[DFT (r2SCAN)] Rb₂Co₂NpS₄ (#12): DOS(EF) = 0.22 per eV per atom
[DFT (r2SCAN)] CeNiSnH (#62): DOS(EF) = 0.53 per eV per atom
[DFT (r2SCAN)] YPt₂ZnAl (#119): DOS(EF) = 0.43 per eV per atom
[DFT (r2SCAN)] Ti₆Ni₇Zn₁₆ (#225): DOS(EF) = 0.59 per eV per atom
[DFT (r2SCAN)] MgFeRh4Ga2 (P4/mmm): DOS(EF) = 0.15 per eV per atom
[DFT (r2SCAN)] PdAg2Al6 (Immm): DOS(EF) = 0.32 per eV per atom
[DFT (r2SCAN)] InAlRuO₆ (#163): DOS(EF) = 0.32 per eV per atom
[DFT (r2SCAN)] YAu3Al3 (P21/m): DOS(EF) = 0.36 per eV per atom